crystal	space group	case	theory	remark	cell spin magnetic moment [μB]	highest spin moment of any atom [μB]
WMoSeTe3	P3m1	Fe_Mo (site 1 of 2), substitution level 1/6	DFT-LDA	doubtful: the moment doesn't fit the electron count, so bands are partly filled on this k-mesh	1.817	1.607